Computed values

Within ωB97X-D3(BJ), the gas-phase silylation Cu(dmap)2 + Si2H6 → Cu(SiH3)(dmap) + SiH3OCH(CH2N(CH3)2)(CH3) (dmap: 1-dimethylamino-2-propoxide) is found to have a Cu-Si distance (new bond in the first product) of 2.31 Å, a Cu-Si Mayer bond order (new bond in the first product) of 0.94, a Hirshfeld charge on the Cu in the first product of 0.47 e, a Si-O distance (new bond in the second product) of 1.66 Å, a Si-O Mayer bond order (new bond in the second product) of 1.21 and a Hirshfeld charge on the Si in the second product of 0.32 e.